Computed values

According to r²SCAN, MgPt2Si2 in C2/m has a mean Bader charge (Mg) of 1.64 e, a mean Bader charge (Pt) of -1.57 e and a mean Bader charge (Si) of 0.75 e.

According to r²SCAN, orthorhombic La2Rh3Al5 in Ibam, #72 has a mean Bader charge (La) of 1.43 e, a mean Bader charge (Rh) of -2.74 e and a mean Bader charge (Al) of 1.07 e.

At the r²SCAN level, Bi25GaO39 in P1 shows a mean Bader charge (Bi) of 1.87 e, a mean Bader charge (Ga) of 1.87 e and a mean Bader charge (O) of -1.25 e.

At the r²SCAN level, orthorhombic Mg2Ni3Ge2 in Pmma, #51 shows a mean Bader charge (Mg) of 1.60 e, a mean Bader charge (Ni) of -0.60 e and a mean Bader charge (Ge) of -0.71 e.

At the r²SCAN level, Li3BaCrN3 in R-3 shows a mean Bader charge (Li) of 0.86 e, a mean Bader charge (Ba) of 1.34 e, a mean Bader charge (Cr) of 1.23 e and a mean Bader charge (N) of -1.72 e.

According to r²SCAN, orthorhombic BaPdScS3 in Cmcm, #63 has a mean Bader charge (Ba) of 1.46 e, a mean Bader charge (Pd) of 0.06 e, a mean Bader charge (Sc) of 1.84 e and a mean Bader charge (S) of -1.12 e.

According to r²SCAN, orthorhombic ThAu in Cmcm, #63 has a mean Bader charge (Th) of 1.61 e and a mean Bader charge (Au) of -1.61 e.

According to r²SCAN, tetragonal La2CuIn7 in P4mm, #99 has a mean Bader charge (La) of 1.44 e, a mean Bader charge (Cu) of -0.52 e and a mean Bader charge (In) of -0.34 e.

According to r2SCAN+rVV10, monoclinic Cs3VO3S in P21/m, #11 has a mean Bader charge (Cs) of 0.84 e, a mean Bader charge (V) of 2.09 e, a mean Bader charge (O) of -1.13 e and a mean Bader charge (S) of -1.21 e.

At the r²SCAN level, hexagonal Y10In3Te3 in P-62m, #189 shows a mean Bader charge (Y) of 1.26 e, a mean Bader charge (In) of -2.36 e and a mean Bader charge (Te) of -1.83 e.

At the r2SCAN+rVV10 level, monoclinic AuSb2S2 in P21/m, #11 shows a mean Bader charge (Au) of -0.37 e, a mean Bader charge (Sb) of 1.02 e and a mean Bader charge (S) of -0.84 e.

According to r²SCAN, hexagonal LaNi2Cu3 in P6/mmm, #191 has a mean Bader charge (La) of 1.42 e, a mean Bader charge (Ni) of -0.34 e and a mean Bader charge (Cu) of -0.25 e.

According to r²SCAN, orthorhombic MgPt2Sn2 in Pmmn, #59 has a mean Bader charge (Mg) of 1.63 e, a mean Bader charge (Pt) of -1.45 e and a mean Bader charge (Sn) of 0.64 e.

According to r²SCAN, VFePd4 in Pmmm has a mean Bader charge (V) of 1.20 e, a mean Bader charge (Fe) of 0.73 e and a mean Bader charge (Pd) of -0.48 e.

At the r²SCAN level, tetragonal NiPd2Pt in P4/mmm, #123 shows a mean Bader charge (Ni) of 0.43 e, a mean Bader charge (Pd) of -0.03 e and a mean Bader charge (Pt) of -0.38 e.

According to r²SCAN, orthorhombic Tb3OsO7 in Cmcm, #63 has a mean Bader charge (Tb) of 2.21 e, a mean Bader charge (Os) of 2.36 e and a mean Bader charge (O) of -1.29 e.

According to r²SCAN, BiGaZrO5 in C2/c has a mean Bader charge (Bi) of 2.02 e, a mean Bader charge (Ga) of 1.93 e, a mean Bader charge (Zr) of 2.70 e and a mean Bader charge (O) of -1.33 e.

At the r²SCAN level, orthorhombic Ca2NiRuSn4 in Amm2, #38 shows a mean Bader charge (Ca) of 1.36 e, a mean Bader charge (Ni) of -0.70 e, a mean Bader charge (Ru) of -1.07 e and a mean Bader charge (Sn) of -0.24 e.

According to r²SCAN, orthorhombic Y3CuGe2 in Pnma, #62 has a mean Bader charge (Y) of 1.58 e, a mean Bader charge (Cu) of -1.02 e and a mean Bader charge (Ge) of -1.86 e.

At the r2SCAN+rVV10 level, rhombohedral Hf3ZrSe8 in R-3m, #166 shows a mean Bader charge (Hf) of 2.09 e, a mean Bader charge (Zr) of 2.04 e and a mean Bader charge (Se) of -1.04 e.

According to r²SCAN, RhPd2Ga3 in P4/mmm has a mean Bader charge (Rh) of -0.66 e, a mean Bader charge (Pd) of -0.54 e and a mean Bader charge (Ga) of 0.58 e.

According to r2SCAN+U, rhombohedral AcCr3(BO3)4 in R32, #155 has a mean Bader charge (Cr) of 1.96 e, a mean Bader charge (Ac) of 2.36 e, a mean Bader charge (B) of 2.42 e and a mean Bader charge (O) of -1.49 e.

At the r²SCAN level, Al3BN4 in Cm shows a mean Bader charge (Al) of 2.49 e, a mean Bader charge (B) of 2.13 e and a mean Bader charge (N) of -2.40 e.

According to r²SCAN, trigonal K3CdZn2F9 in P-3m1, #164 has a mean Bader charge (K) of 0.90 e, a mean Bader charge (Cd) of 1.49 e, a mean Bader charge (Zn) of 1.52 e and a mean Bader charge (F) of -0.80 e.